Computed values

| Compound | Symmetry | Case | Method | Remark | Result |
|---|---|---|---|---|---|
| alpha-quartz SiO2 | P3221 | Mg on Si's site, in its lowest form at each charge | DFT-HSE06 | the supercell may bias an open shell's anisotropy; not checked against measurements | formation enthalpy change ΔHf of the defect (q = -1, EF = E_VBM) at -1.5% hydrostatic volumetric strain 47 meV; formation enthalpy change ΔHf of the defect (q = -1, EF = E_VBM) at +1.5% hydrostatic volumetric strain -49 meV; change in defect formation energy at -2% biaxial strain in the (001) plane for charge state -1, with the Fermi level at the VBM 159 meV; change in defect formation energy at +2% biaxial strain in the (001) plane for charge state -1, with the Fermi level at the VBM -177 meV; change in defect formation energy at -1% strain under uniaxial stress along [100] for charge state -1, most favorable orientation, Fermi level at the VBM 3 meV; change in defect formation energy at +1% strain under uniaxial stress along [100] for charge state -1, most favorable orientation, Fermi level at the VBM -71 meV |
| gas-phase dissociative electron attachment e⁻ + SiMe3(vinyl) → SiMe2(vinyl) + CH3⁻ | - | - | PBE0-D3(BJ)//ωB97X-D3(BJ) | not checked against measurements | thermochemical threshold at 0 K 3.76 eV |